DFT results

At the DFT (PBEsol) level, monoclinic Ti₃Nb₂Cr₃N₈ (Pm) (biaxially strained by +2.4% in the (010) plane) shows a unit-cell parameter a of 5.342 Å, a unit cell dimension b of 2.941 Å, a unit-cell parameter c of 9.917 Å, a mass per unit volume of 6.476 g cm⁻³, an average nearest-neighbor distance of 2.076 Å and a minimum distance from Ti to its nearest neighbors of 2.071 Å.

According to DFT (PBEsol), monoclinic NbVO₅ (Cm) (biaxially strained by +3% in the (001) plane) has a unit-cell parameter a of 12.65 Å, a unit cell dimension b of 3.810 Å, a unit-cell parameter c of 3.871 Å, a mass per unit volume of 3.986 g cm⁻³, an average nearest-neighbor distance of 1.787 Å and a strain perpendicular to the (001) plane of -3.225 %.

According to DFT (PBE), orthorhombic MnCoB₂ (Pmn2₁) has a unit-cell parameter a of 3.021 Å, a unit cell dimension b of 5.308 Å, a unit-cell parameter c of 4.011 Å, a mass per unit volume of 6.994 g cm⁻³, an average nearest-neighbor distance of 1.968 Å and a minimum distance from Mn to its nearest neighbors of 2.132 Å.

At the DFT (PBEsol) level, TiVO4 (Cmmm) (+1% biaxial strain in the (010) plane) shows a unit-cell parameter a of 6.505 Å, a unit cell dimension b of 6.477 Å, a unit-cell parameter c of 2.903 Å, a mass per unit volume of 4.420 g cm⁻³, an average nearest-neighbor distance of 1.929 Å and a minimum distance from Ti to its nearest neighbors of 1.944 Å.